1. Br2CdSe6 (#12): r²SCAN+rVV10 shifted to the HSE06 gap theoretical offset of the absorption onset above the band gap 0.15 eV, threshold energy for direct absorption of 10 per micrometer 2.69 eV, direct optical absorption coefficient α at λ = 589 nm 0.00 per μm, theoretical maximum power conversion efficiency of a 0.5 μm thick solar cell from direct absorption 15.8 %
2. Rb2TiSe3 (P-1): r²SCAN+rVV10 shifted to the HSE06 gap theoretical offset of the absorption onset above the band gap 0.13 eV, threshold energy for direct absorption of 10 per micrometer 3.00 eV, direct optical absorption coefficient α at λ = 589 nm 0.00 per μm, theoretical maximum power conversion efficiency of a 0.5 μm thick solar cell from direct absorption 16.6 %